DFT results

| formula | symmetry | system | functional | remark | result |
|---|---|---|---|---|---|
| C-type Y2O3 | - | (Al(Y) + Al(Y)) complex, charge +1, spin 1/2, on the Y site with 6 O at a mean 2.28 Å and the Y site with 6 O at a mean 2.28 Å, about C1 symmetry, nucleus: O with 1 Al at 1.82 Å and 2 Y at 2.33 to 2.35 Å, 2.84 Å from the atom with the most spin | HSE06 | a lower, rearranged state exists | integrated p spin density inside the atomic PAW sphere 0.063 electrons |
| CuAl2 | I4/mcm | Ir migration by the vacancy mechanism, starting from Ir on Al's site and a vacancy of Al, whose lowest pair has Ir moved to Cu's site | optB86b-vdW on r2SCAN geometries | not checked against measurements; a lower, disordered structure isn't counted; activation energies built on it missed their lab check | Em (3D) 1.09 eV; maximum saddle-point energy of the dopant-moving jumps, with the lowest dopant–vacancy pair as zero 1.09 eV |
| quartz (SiO2) | P3_221 | (S(O) + Sn(Si)) complex, net spin moment: 1 μB for charge +3, 0 μB for charge +2, metastable defect configuration for charge +3 | HISS | it has rearranged away from the named sites; one charge is never the lowest (negative U); an unsure charge correction; such values missed their lab check | emission bandwidth at 0 K for electron capture by a center of charge +3 0.60 eV |
| a Ga dangling bond (backed by three As) near the interface of HfO2 on GaAs(110) | - | 1.0 Å into the GaAs from interface 2, the lower (110) face of GaAs against HfO2, total charge 0, reaction: Ga• + H2O → Ga-OH + H | r2SCAN + harmonic transition-state theory | one path at one site in one model; the released atom ends up bonded, not free; the reactants have a lower arrangement; only H's modes are counted; no tunnelling; not checked against measurements | forward H/D kinetic isotope effect at 125 °C 5.5; forward H/D kinetic isotope effect at 400 °C 2.8 |